DFT results

Formula; Case; Functional; Remark; Result
adsorbed CH3C(O)O on Ru(10-11); -; optB88-vdW//rev-vdW-DF2; the same calculation in rev-vdW-DF2 missed its lab check; ΔEf (vs. CH4(g), H2O(g), H2(g)) 0.65 eV
COOH adsorbed on Mo(110) precovered with 2.7 CH2CHCH2 per nm²; 1.12 nm² cell; r²SCAN+rVV10//rev-vdW-DF2; the same calculation in rev-vdW-DF2 missed its lab check on clean surfaces; "ΔEf (vs. H2O(g), CH4(g), H2(g)) 0.69 eV; adsorption energy difference from the bare surface (positive if weaker) 0.09 eV"
interstitial hydrogen in amorphous InGaZnO4; site-averaged, EF at the CBM, relative to ½H2; DD-PBE0; "a learned potential made the glass; not checked against measurements; some of its traps are shallow in r2SCAN, and may ionise in a larger cell"; energy required to form the defect in charge state -1 0.31 eV